Computed values

dried amorphous SiO2, with strained, exposed Si and 1.4 free OH per nm², surface Si atom (bonded to 4 O, and to N of the adsorbate; 1.4 Å below the adsorbate-free surface's top heavy atom) beside intact adsorbed trimethyl(pyrrolidino)silane, coverage 0.69 per nm² / r2SCAN ΔSCF on r2SCAN+rVV10 geometries (remark: its lab check passed, but had no case like this; one small patch, and a learned potential made the glass; the surface is metastable, as it has a lower form) / EB(Si 2p3/2) (adsorbate-free surface E_vac = 0, calibrated to one experimental line): 109.08 eV / Si 2p3/2 binding energy shift relative to the substrate peak: 0.26 eV / Si 2p3/2 initial-state shift vs. the substrate line: 0.71 eV / final-state term of ΔEB(Si 2p3/2) relative to the substrate peak: -0.45 eV